Calculated properties

RPBE//rev-vdW-DF2 gives CH3NH(a) → CH2NH(a) + H(a) on the Si-terminated (111) face of CoSi2 an activation energy from the adsorbed reactant of 1.42 eV. optB88-vdW//rev-vdW-DF2 predicts that the reaction Ir(CF3C(O)CC(CF3)O)(CO)2* → Ir(CO)2* + CF3C(O)CC(CF3)O* on Ir(111) (remark: the same calculation in rev-vdW-DF2 missed its lab check; the barrier may be far too high, as the path may not begin at the reactant's lowest pose) has an activation energy from the adsorbed reactant of 0.45 eV. r2SCAN+rVV10//rev-vdW-DF2 gives the reaction SiH2I* → SiHI* + H* on Si-terminated ZrSi2(021) (axes c < a < b) (remark: the same calculation in rev-vdW-DF2 missed its lab check) an activation energy from the adsorbed reactant of 0.57 eV. rev-vdW-DF2 gives the reaction Mo(cyclo[C(CH2CH2)CHCHCHCH])(EtCp)* → Mo(EtCp)* + cyclo[C(CH2CH2)CHCHCHCH]* on Mo(110) (remark: this method missed its lab check) an activation energy from the adsorbed reactant of 0.62 eV. RPBE//rev-vdW-DF2 gives *CHCHCCHCHO → *CHCHCCHCO + *H over Cu(111) an activation energy from the adsorbed reactant of 0.81 eV. r2SCAN+rVV10//rev-vdW-DF2 predicts that the reaction Rh(acac)3* → Rh(CH3C(O)CHC(CH2)O)(acac)2* + H* on Rh(111) precovered with 3.8 NH per nm² (1.57 nm² cell, acac: acetylacetonate) (remark: the same calculation in rev-vdW-DF2 missed its lab check on clean surfaces' barriers; the slab's lower magnetic state isn't used) has an activation energy from the adsorbed reactant of 0.50 eV and a transition-state destabilization relative to the clean surface, both energies referenced to the gas (positive = less stable) of 1.16 eV. optB88-vdW//rev-vdW-DF2 gives the reaction SiH3SiHSiH3* → SiH3SiH* + SiH3* on Si-terminated C49-TiSi2(021) (axes a < c < b) (remark: the same calculation in rev-vdW-DF2 missed its lab check; the saddle has no imaginary mode on a rigid slab) an activation energy from the adsorbed reactant of 0.50 eV. r2SCAN+rVV10//rev-vdW-DF2 gives TiBr4* → TiBr3* + Br* on N/Ti-terminated TiN(100) (remark: the same calculation in rev-vdW-DF2 missed its lab check) an activation energy from the adsorbed reactant of 1.04 eV and an ETS relative to the gas-phase reactant of -3.30 eV. r2SCAN+rVV10//rev-vdW-DF2 gives *SiCl(CH3)3 → *Si(CH3)3 + *Cl over Co(0001) (remark: the same calculation in rev-vdW-DF2 missed its lab check) an activation energy from the adsorbed reactant of 0.52 eV and an ETS relative to the gas-phase reactant of -0.13 eV. optB88-vdW//rev-vdW-DF2 predicts that the surface reaction CHNH2* → CNH2* + H* on the Si-terminated PtSi(011) surface (axes b < a < c) (remark: the same calculation in rev-vdW-DF2 missed its lab check) has an activation energy from the adsorbed reactant of 1.71 eV. optB88-vdW//rev-vdW-DF2 gives the reaction Ru(C2H5)Cp(CO)2* → Ru(C2H5)(CO)2* + (Cp)* on Ru(10-15) (remark: the same calculation in rev-vdW-DF2 missed its lab check; an earlier saddle may be higher; only an estimate, as no saddle converged) an activation energy from the adsorbed reactant of 0.59 eV and an ETS relative to the gas-phase reactant of -2.75 eV. rev-vdW-DF2 gives the reaction MoO2Cl2* → MoOCl2* + O* on Mo/Si-terminated tetragonal MoSi2(110) (remark: this method missed its lab check; it probably has a faster way to split) an activation energy from the adsorbed reactant of 0.36 eV and an ETS relative to the gas-phase reactant of -3.35 eV. rev-vdW-DF2 gives the reaction CH* → C* + H* on Si-terminated TiSi(210) (axes b < c < a) (remark: this method missed its lab check) an activation energy from the adsorbed reactant of 1.45 eV. r2SCAN+rVV10//rev-vdW-DF2 gives H loss from SiHCl3* to give SiCl3* and H* on the Si-terminated (210) facet of HfSi (axis convention b < c < a) (remark: the same calculation in rev-vdW-DF2 missed its lab check; it probably has a faster way to split) an activation energy from the adsorbed reactant of 0.02 eV and an ETS relative to the gas-phase reactant of -1.70 eV. rev-vdW-DF2 gives the reaction Al(CH3CH(CH2)CH3)(MeCp)* → Al(MeCp)* + CH3CH(CH2)CH3* on Al/Sc-terminated Al3Sc(111) (remark: this method missed its lab check) an activation energy from the adsorbed reactant of 0.69 eV. optB88-vdW//rev-vdW-DF2 gives the CH3N(C)CH* fragmentation step giving CH3NC* + CH* on an W(110) slab (remark: the same calculation in rev-vdW-DF2 missed its lab check) an activation energy from the adsorbed reactant of 0.53 eV.